## CaAu3Zn3 (space group P63/m)
SevenNet-0 (machine-learned potential) results
cell volume per atom: 19.0 Å^3/atom

## Fr₂NiF₄ (space group I4/mmm)
DFT-PBEsol results
cell volume per atom: 24.7 Å^3/atom

## Mg₂Si₂PAs₃ (space group P1)
DFT (r2SCAN) results
cell volume per atom: 22.7 Å^3/atom

## LaScO₂ (space group C2/m)
DFT-PBEsol results
cell volume per atom: 19.0 Å^3/atom